Calculated properties

Within MS2, ordered Mg₀.₂Cd₀.₈S₀.₈Te₀.₂ (No. 119) is found to have an electron effective mass of 0.16 m_e. Within PBEsol, ordered In₀.₆₂₅Ga₀.₃₇₅Te (No. 6) ((001) plane strained biaxially by +1.5%) is found to have a longest distance from Te to its first shell of neighbours of 3.505 Å and a strain normal to the (001) plane of -0.407 %. PtSnSe₃ (No. 12) (+1.8% shear, axes [100] and [010]) was studied in rev-vdW-DF2, where its calculated band gap equals 0.51 eV. Within PET-OMAD-S (machine-learned potential), KSbN₂ (No. 227) is found to have a lowest optical phonon at the zone centre (negative if imaginary) of -266.6 cm⁻¹. ordered Cs₀.₅Rb₀.₅LaO₂ (No. 187) (-3% [11̄00] uniaxial strain, lateral dimensions fixed) was studied in HSE06, where its calculated band gap equals 4.37 eV. Within OFR2, NbCo₃NiAg (No. 160) (under 6 GPa) is found to have a density of states within about 0.2 eV of the Fermi level of 0.895 states/eV per atom, a spin polarisation near the Fermi level of -39.32 % and a largest spin moment on one atom of 1.123 μB. Mn₃NP (No. 63) was studied in MACE-MPA-0 (machine-learned potential), where its formation energy equals -0.40 eV/atom. Within LDA, ZnAl₄As₄S (No. 160) ((0001) plane strained biaxially by -3.6%) is found to have a hole mass (harmonic mean over directions) of 0.298 m_e.